{"compound": "thermal atomic layer deposition of NiAl from Ni(CO)4, followed by AlCl3 and then H2, on the mixed Al/Ni-terminated NiAl(110) surface", "system": "doses: 10 Pa for 2 s then 100 Pa for 10 s then 100 Pa for 10 s, with 5 s purges", "method": "a mean-field microkinetic model on optB88-vdW//rev-vdW-DF2 (worse than guessing on published processes)", "remark": "this model missed its lab check; growth from the precursor alone may be false; the model has no sink for the precursor's carbon, so any that stays limits growth; unlimited, CVD-like growth from an endless supply of gas, off the film's composition, with solid Al2O3 favoured", "net Al growth per cycle (400 °C) [atoms/nm²]": 2.7, "net Ni growth per cycle (400 °C) [atoms/nm²]": 160000}
{"compound": "thermal ALD of CoAl on Al/Co-terminated CoAl(110) from Co(tmeda)Cl2, then AlI3, then H2", "system": "doses: 10 Pa for 2 s then 100 Pa for 10 s then 100 Pa for 10 s, with 5 s purges, tmeda: tetramethylethylenediamine", "method": "a mean-field microkinetic model on rev-vdW-DF2 (worse than guessing on published processes)", "remark": "this model missed its lab check; the model has no sink for the precursor's carbon, so any that stays limits growth; by-products leave only because the model's crowding weakens their binding; self-limited growth, off the film's composition, with solid C favoured", "net Al growth per cycle (300 °C) [atoms/nm²]": 0.10, "net Co growth per cycle (300 °C) [atoms/nm²]": 1.7}
{"compound": "NiCl2/Al(CH3)2Cl/H2 thermal ALD of Ni2Al3 (dosed in that order) on Al-terminated Ni2Al3(10-11)", "system": "doses: 10 Pa for 2 s then 100 Pa for 10 s then 100 Pa for 10 s, with 5 s purges", "method": "a mean-field microkinetic model on optB88-vdW//rev-vdW-DF2 (worse than guessing on published processes)", "remark": "this model missed its lab check; growth may be false or begin too cold, as the functionals may put it too far downhill; growth from the precursor alone may be false; no growth of Ni2Al3, with solid C favoured", "net Al growth per cycle (100 °C) [atoms/nm²]": 0.00, "net Ni growth per cycle (100 °C) [atoms/nm²]": 0.00}
{"compound": "thermal ALD of CuAl2 on Al-terminated θ-CuAl2(001) from Cu(dmap)2, then AlH(CH3)2", "system": "doses: 10 Pa for 2 s then 100 Pa for 10 s, with 5 s purges, dmap: 1-dimethylamino-2-propoxide", "method": "a mean-field microkinetic model on r2SCAN+rVV10//rev-vdW-DF2 (worse than guessing on published processes)", "remark": "this model missed its lab check; the precursor already loosens a ligand as it lands; the model has no sink for the precursor's carbon, so any that stays limits growth; saturation is unsure, as dense layers rebuild the surface; the cycles deposit an excess of the co-reactant's metal, with solid Al2O3 favoured; the co-reactant alone keeps depositing its own metal", "net Al growth per cycle (300 °C) [atoms/nm²]": 41000, "net Cu growth per cycle (300 °C) [atoms/nm²]": 0.00}